Task: estimate the r2SCAN+rVV10 result for a surface Si atom (bonded to O, Si and Ge, and to C of the adsorbate; 1.5 Å below the adsorbate-free surface's top heavy atom) beside reacted CO (inserted into a surface Ge-Si bond) on Si0.5Ge0.5(100), with OH on each dimer's Si and H on its Ge, on alternate sides of the row (coverage 0.82 per nm²) (remark: one random arrangement of the alloy; other products may be lower).
Answer: bond length Si-O 1.65 Å, bond length Si-Si 2.35 Å, bond length Si-Ge 2.39 Å and bond length Si-C (to the adsorbate) 1.94 Å